Task: estimate the DD-RSH-CAM result for Bi_Se in cubic ordered ZnSe0.25S0.75 (space group P-43m) (ordered alloy) (remark: this charge state isn't settled).
Answer: distance from the Bi atom to its nearest neighbour, Zn (charge +1) 2.67 Å, displacement of the Bi atom from the lattice site (charge +1) 0.07 Å, distance from the Bi atom to its nearest neighbour, Zn (charge 0) 2.61 Å, displacement of the Bi atom from the lattice site (charge 0) 0.02 Å, distance from the Bi atom to its nearest neighbour, Zn (charge -1) 2.53 Å and displacement of the Bi atom from the lattice site (charge -1) 0.01 Å